| compound | space group | system | method | electron affinity [eV] |
|---|---|---|---|---|
| spinel CdSc2Se4 (110) surface | - | outermost layer a half-occupied layer of Sc, subsurface Se, from the bulk band edges | r2SCAN+rVV10 | 4.37 |
| CuRhSnS4 (011) surface | Imma | outermost layer Sn, subsurface Cu, from the bulk band edges | HSE06 | 3.34 |
| LaNiSb (100) surface | F-43m | outermost layer LaSb, subsurface Ni, from the bulk band edges | r2SCAN | 2.73 |
| K4GeO4 (101) surface | P-1 | outermost layer K, subsurface K and 2 O, from the bulk band edges | r2SCAN | -0.73 |
| RbGd2CuS4 (001) surface | Cmcm | outermost layer a half-occupied layer of RbCuS, subsurface S, from the bulk band edges | HSE06 | 3.10 |
| Ca3Cu2O5 (110) surface | Immm | outermost layer a half-occupied layer of O, subsurface Ca3Cu2O3, from the bulk band edges | r2SCAN | 3.91 |
| NaHgPO4 (100) surface | Cmcm | outermost layer O, subsurface NaHgPO2, from the bulk band edges | r2SCAN | 4.84 |
| LaSiBO5 | P31 | (10-10) surface, ending in O over O, LaSi (out of LaSiO) and O, from the bulk band edges | r2SCAN | 2.24 |